Ta4N3 (I4/mmm), Cu migration by the interstitial mechanism, an ordered alloy by PBEsol on r2SCAN geometries (remark: not checked against measurements; a lower path may be missing) → migration barrier within the (001) plane 4.46 eV, upper bound on the 3D migration barrier 4.77 eV, dissolution energy of Cu at the rate-limiting saddle point (reference: bulk copper) 7.65 eV
wurtzite aluminium nitride (P63mc, no. 186), migration of the boron interstitial, path: the lowest for long-range travel within one plane, charge +3 by HSE06 (remark: not checked against measurements) → migration barrier 1.18 eV, pressure derivative of the migration barrier, dE_m/dP 1.5 Å^3, strain derivative of the migration barrier for biaxial strain in the (001) plane (tensile positive) -105 meV/%, minimum strain derivative of the migration barrier over orientations, uniaxial stress along [100] (tensile strain positive) -66 meV/%, maximum strain derivative of the migration barrier over orientations, uniaxial stress along [100] (tensile strain positive) 11 meV/%
W adatom on Si-terminated W5Si3-type W5Si3(100), unreconstructed surface, lowest-energy termination by RPBE (remark: the same calculation in r2SCAN missed its lab check on pure metals' adatoms; a lower path may exist; may include the magnetism of the slab's underside; uses lower magnetic states in which it wasn't relaxed) → activation energy for migration across [001] 2.00 eV, Q⊥ (E_f + Em) for diffusion perpendicular to [001], stoichiometric crystal at 300 °C 2.61 eV
nickel monoaluminide (Pm-3m, no. 221), gold diffusing by the vacancy mechanism, substitutional on the Ni site, paired with V_Ni by r²SCAN (remark: not checked against measurements; an upper bound; activation energies built on it missed their lab check) → migration barrier in all three dimensions 2.78 eV, highest saddle-point energy for solute jumps, relative to the most stable solute–vacancy pair 2.29 eV
the Pt adatom on Si-terminated I4/mmm Pt2Si(001), ideal cut, lowest-energy termination by PBEsol (remark: the same calculation in r2SCAN missed its lab check on pure metals' adatoms; this ideal face wouldn't be stable in equilibrium) → migration barrier 0.53 eV, activation energy for diffusion (formation + migration), stoichiometric crystal at 300 °C 1.10 eV
diffusion of the pair of substitutional As and a vacancy on Si sites along the Σ5 (310)[001] symmetric tilt grain boundary in diamond-cubic Si, charge state 0 by r²SCAN (remark: not checked against measurements) → migration energy along [001] 2.31 eV, migration energy along [1-30] 2.31 eV, excess migration barrier over bulk for the easiest direction 1.17 eV, migration barrier in the easiest direction minus the bulk's, plus the segregation energy 0.10 eV
diffusion of the pair of substitutional Al and a vacancy on Ti sites in bulk rock-salt TiN by r²SCAN (remark: not checked against measurements) → migration energy 3.81 eV
Ti adatom on TiSi2(111) (C54 phase, Si-terminated), ideal cut, with a the shortest axis and c the longest by RPBE (remark: the same calculation in r2SCAN missed its lab check on pure metals' adatoms; a lower path may exist; uses lower magnetic states in which it wasn't relaxed; another, rearranged cut of this plane is lower; the path runs obliquely to this direction) → migration energy along [-110] 1.55 eV, total activation energy of diffusion (E_form + E_mig) in the [-110] direction, stoichiometric crystal at 300 °C 2.80 eV, activation energy for migration across [-110] 1.55 eV, Q⊥ (E_f + Em) for diffusion perpendicular to [-110], stoichiometric crystal at 300 °C 2.80 eV